We ran LDA on Y4AsSbBi2 [No. 10] and found that its average volume per atom is 27 Å3/atom.
When Zn2MgS2Te [No. 44] (ε_[100] = -0.8%, uniaxial) is calculated with PBEsol, the average volume per atom is 23 Å3/atom.